low quartz (silica), complex of substitutional F on the O site and substitutional Mg on the Si site, charge 0, spin 1/2, about C1 symmetry, nucleus: O with 1 Si at 1.57 Å and 1 Mg at 1.82 Å, 2.97 Å from the atom with the most spin | r2SCAN on HSE06 geometries (remark: HSE06, which gave the structure, may spread the hole too far) | quadrupole coupling eQVzz/h of ¹⁷O: -1.85 MHz | net spin on the atom (in its Voronoi cell): 0.098 electrons
m-hafnia, substitutional C on the O site, charge +3, spin 1/2, on the O site with 3 Hf at a mean 2.08 Å, about C1 symmetry, nucleus: O with 1 C at 1.38 Å and 2 Hf at 2.20 Å, 1.38 Å from the atom with the most spin | r2SCAN on HSE06 geometries | quadrupole coupling eQVzz/h of ¹⁷O: -7.38 MHz | net spin on the atom (in its Voronoi cell): 0.105 electrons
bixbyite indium(III) oxide, complex of substitutional Mg on the In site and an In vacancy, charge -1, spin 1/2, on the In site with 6 O at a mean 2.18 Å and the In site with 6 O at a mean 2.19 Å, about C1 symmetry, nucleus: O with 1 O at 1.31 Å and 1 In at 2.47 Å, with the most spin | DD-PBE0 on HSE06 geometries (remark: the sign means little, as η is near 1) | quadrupole coupling eQVzz/h of ¹⁷O: 14.8 MHz
sinoite (disilicon dinitride oxide), complex of substitutional C on the N site and an O vacancy, charge +2, spin 1/2, about C1 symmetry, nucleus: O with 2 Si at 1.62 Å, 2.81 Å from the atom with the most spin | r2SCAN on HSE06 geometries | quadrupole coupling eQVzz/h of ¹⁷O: -4.89 MHz | net spin on the atom (in its Voronoi cell): 0.023 electrons
rutile (titanium dioxide), complex of substitutional Al on the Ti site and an O vacancy, charge 0, spin 1/2, about C1 symmetry, nucleus: O with 1 Al at 1.76 Å and 2 Ti at 1.84 to 2.01 Å, 2.01 Å from the atom with the most spin | r2SCAN on HSE06 geometries | quadrupole coupling eQVzz/h of ¹⁷O: 1.29 MHz | net spin on the atom (in its Voronoi cell): 0.008 electrons
zinc oxide (ZnO), complex of substitutional N on the O site and a Zn vacancy, charge 0, spin 1/2, about C1 symmetry, nucleus: O with 1 N at 1.37 Å and 2 Zn at 2.06 to 2.07 Å, part of the defect, 1.37 Å from the atom with the most spin | r2SCAN on HSE06 geometries (remark: this charge is never the stable one) | quadrupole coupling eQVzz/h of ¹⁷O: -11.4 MHz | net spin on the atom (in its Voronoi cell): 0.221 electrons
IGZO (InGaZnO<sub>4</sub>) (P2/m), complex of antisite Ga on the Zn sublattice and substitutional N on the O site, Ga and Zn ordered in rows, charge +1, spin 1/2, on the O site with 2 Ga and 2 Zn at a mean 2.03 Å, about Cs symmetry, nucleus: O with 2 Ga at 1.89 to 2.17 Å and 2 Zn at 1.96 to 1.99 Å, 2.79 Å from the atom with the most spin, mean of 2 alike | PBEsol on HSE06 geometries (remark: the sign means little, as η is near 1) | quadrupole coupling eQVzz/h of ¹⁷O: 2.59 MHz
beta-gallium(III) oxide, substitutional Cu on the Ga site, charge -1, spin 1/2, on the Ga site with 6 O at a mean 2.00 Å, about C1 symmetry, nucleus: O with 2 Ga at 1.80 to 1.89 Å and 1 Cu at 2.05 Å, 2.05 Å from the atom with the most spin | DFT-HSE06 (remark: the sign means little, as η is near 1) | quadrupole coupling eQVzz/h of ¹⁷O: -4.54 MHz | field-gradient asymmetry η: 0.94
HfZrO4 (Pc), Sb on Hf's site, polar orthorhombic phase, Hf and Zr in alternate (001) planes, charge -2, spin 1/2, about C1 symmetry, nucleus: O with 2 Zr at 2.00 to 2.23 Å and 1 Hf at 2.11 Å, 2.23 Å from the atom with the most spin | r2SCAN on HSE06 geometries (remark: this charge is never the stable one; a lower, rearranged state exists) | quadrupole coupling eQVzz/h of ¹⁷O: 1.50 MHz | net spin on the atom (in its Voronoi cell): 0.056 electrons
sapphire (aluminum oxide), Al self-interstitial, charge -2, spin 1/2, about C3 symmetry, nucleus: O with 4 Al at 1.85 to 1.94 Å, 1.89 Å from the atom with the most spin, mean of 3 alike | r2SCAN on HSE06 geometries (remark: the state is in doubt) | quadrupole coupling eQVzz/h of ¹⁷O: -2.27 MHz | net spin on the atom (in its Voronoi cell): 0.053 electrons
m-zirconium dioxide, substitutional N on the O site, charge 0, spin 1/2, on the O site with 3 Zr at a mean 2.09 Å, about C1 symmetry, nucleus: O with 3 Zr at 2.05 to 2.15 Å, 2.83 Å from the atom with the most spin | PBEsol on HSE06 geometries (remark: this charge is never the stable one; the sign means little, as η is near 1) | quadrupole coupling eQVzz/h of ¹⁷O: -0.17 MHz
HfSiO4 (I41/amd), F on O's site, charge 0, spin 1/2, about Cs symmetry, nucleus: O with 1 Si at 1.64 Å and 2 Hf at 2.10 to 2.29 Å, 2.85 Å from the atom with the most spin, mean of 2 alike | DD-PBE0 on HSE06 geometries (remark: this charge is never the stable one; the sign means little, as η is near 1) | quadrupole coupling eQVzz/h of ¹⁷O: -2.76 MHz
α-quartz germania (P3<sub>1</sub>21), substitutional N on the O site, charge +1, spin 1, about C1 symmetry, nucleus: O with 2 Ge at 1.74 to 1.75 Å, 3.16 Å from the atom with the most spin | r2SCAN on HSE06 geometries (remark: a lower, rearranged state exists) | quadrupole coupling eQVzz/h of ¹⁷O: -7.03 MHz | net spin on the atom (in its Voronoi cell): 0.013 electrons